Computed values

According to TASK, RbCu3O2 [P-3m1] (remark: doubtful) has a mh* (harmonic average over directions) of 0.970 m₀.